bare Si(100), with buckled dimers (p(2×2)), surface Si atom (bonded to 3 Si, and to Ga of the adsorbate; 0.1 Å below the adsorbate-free surface's top heavy atom) beside reacted GaCl3 (split into Ga (on Si) and 3 × Cl (on Si)), coverage 0.85 per nm²; HSE06 ΔSCF on r2SCAN+rVV10 geometries (remark: its lab check passed, but had no case like this; other products may be lower); core-level Si 2p3/2 binding energy (from the vacuum level of the adsorbate-free surface, calibrated to one measured line) 103.84 eV; core-level Si 2p3/2 binding-energy shift (relative to the substrate's own line) -0.45 eV
dried amorphous SiO2 surface with strained, exposed Si and a free OH density of 1.4 nm⁻², surface Si atom (bonded to 4 O, and to N of the adsorbate; 1.4 Å below the adsorbate-free surface's top heavy atom) beside intact adsorbed SiMe2(NMe2)2, adsorbed at an areal density of 0.69/nm²; PBEsol ΔSCF on r2SCAN+rVV10 geometries (remark: its lab check passed, but had no case like this; one small patch, and a learned potential made the glass; the surface is metastable, as it has a lower form); core-level Si 2p3/2 binding energy (from the vacuum level of the adsorbate-free surface, calibrated to one measured line) 108.82 eV; core-level Si 2p3/2 binding-energy shift (relative to the substrate's own line) 0.25 eV